Calculated properties

[PBEsol] YSc4InN6 (space group No. 8): volume = 12 Å³/atom
[PET-OMat-S (machine-learned potential)] SnSi3C4 (space group No. 156): volume = 12 Å³/atom
[PBEsol] MgNiZn (space group No. 74): volume = 14 Å³/atom
[MACE-MPA-0 (machine-learned potential)] Cd5PbS5Se (space group P3m1), at 0.5 GPa: volume = 28 Å³/atom
[PBEsol] SnSi7 (space group No. 146): volume = 19 Å³/atom
[PBEsol] Ta3Mo5 (space group No. 47), +1.5% biaxial strain in the (010) plane: volume = 16 Å³/atom
[PET-OMat-S (machine-learned potential)] NiCuAl2 (space group No. 10), -1% biaxial strain in the (001) plane: volume = 13 Å³/atom
[PBE] Ti2PtNiSi4 (space group Pm): volume = 15 Å³/atom
[PET-MAD-S 1.6+D3(BJ) (machine-learned potential)] Nb4As3P (space group No. 5), +1.6% biaxial strain in the (010) plane: volume = 17 Å³/atom
[SevenNet-l3i5 (machine-learned potential)] Ru2RhCoAl4 (space group P4/mmm): volume = 13 Å³/atom
[PET-OMat-S (machine-learned potential)] V2HfTa2C5 (space group No. 71), +0.8% biaxial strain in the (010) plane: volume = 11 Å³/atom
[rVV10] ScB2N3 (space group No. 155): volume = 11 Å³/atom
[PBEsol] TaNbP2 (space group No. 187), +1.5% biaxial strain in the (0001) plane: volume = 16 Å³/atom
[PBE] YAu2 (space group No. 139): volume = 21 Å³/atom
[rev-vdW-DF2] Sn2GeSe3 (space group No. 164): volume = 27 Å³/atom
[PBE] LaTiTaO6 (space group Pna21), -1.5% biaxial strain in the (001) plane: volume = 13 Å³/atom